- Rb2Hf2O5 (P4/mmm), neutral O vacancy (6-fold site), 36-atom cell, from the pure elements: PBE formation energy 6.34 eV
- In4AsSb2P (No. 6): LDA bulk modulus 53 GPa
- rock-salt HfC (Fm-3m), (110) surface, 4.9 Å film: WC work function 3.67 eV [lab value: HfC (Fm-3m): work function 4 eV]
- CdSnSb2 (P3m1), (11-20) surface, 9.2 Å film: PET-OMat-S (machine-learned potential) surface energy 0.28 J/m²
- HfPtGe2 (Pmn21), (100) surface, 7.6 Å film: PBEsol surface energy 1.58 J/m²
- Nb2CTe (No. 44), (100)-oriented surface, 4.8 Å film: PBEsol (remark: doubtful: it includes the strain energy of another functional's geometry) surface energy 1.19 J/m²
- MgZnSn4O10 (No. 38), nitrogen atom occupying an oxygen lattice site (next to 3 Sn and 1 Zn), 10% N: PBEsol (remark: doubtful) theoretical widest gap near the Fermi level 0.905 eV
- CoCuSi4 (No. 166): PBE+rVV10L density of states within about 0.4 eV of the Fermi level 0.298 states/eV per atom
- CaMgF4 (No. 65), (010)-oriented surface, 3.6 Å film: LAK ionization potential 7.26 eV
- B8N4AsP3 (R3m): GFN1-xTB (tight binding) hole mass (harmonic mean over directions) 0.300 m_e, energy of mixing from B2NP and B2NAs in the R3m structure 19.69 meV/atom
- Ge4Si3C (R3m), neutral Ge vacancy (site 4 of 4), 32-atom cell: r2SCAN mean outward shift of the defect site's first shell of neighbours -0.181 Å, largest shift of a host atom 0.197 Å
- In4PN3 (No. 215): PBE lattice constant a 5.279 Å